formula, system, method, remark, smallest-magnitude principal value of the ²⁹Si hyperfine tensor [MHz], median-magnitude eigenvalue of A(²⁹Si) [MHz], silicon-29 hyperfine interaction along the principal axis of strongest coupling [MHz]
c-Si, "carbon in an interstitial position adjacent to carbon in an interstitial position, charge -1, spin 1/2, about Cs symmetry, nucleus: Si with 4 Si at 2.31 to 2.36 Å, 3.35 Å from the atom with the most spin, mean of 2 alike", DFT-HSE06, the isotropic part lacks core polarization, -47.8, -48.3, -60.9